DFT results

[r2SCAN+rVV10] PNO₅ (space group P-1) (remark: the magnetic order is undecided): net magnetic moment = 0.1 μB per atom
[DFT-r2SCAN] RbOs(BO₃)₂ (space group R-3): net magnetic moment = 0.0 μB per atom
[r2SCAN+rVV10] ZnCr₂ZrSe₆ (space group Pmma) (remark: the magnetic order is undecided): net magnetic moment = 0.5 μB per atom
[DFT-r2SCAN] Be₇BP₃ (space group P222₁): net magnetic moment = 0.0 μB per atom
[r2SCAN+rVV10] Mn₂Au₃Sb₃ (space group P6₃cm) (remark: the magnetic order is undecided): net magnetic moment = 1.1 μB per atom
[r2SCAN+rVV10] BiAuSc₂O₆ (space group Imm2): net magnetic moment = 0.0 μB per atom
[DFT-HSE06] CaCuO₂ (space group C2/m): net magnetic moment = 0.0 μB per atom
[DFT-r2SCAN] Mn₄Rh₄C (space group I4/mmm): net magnetic moment = 0.1 μB per atom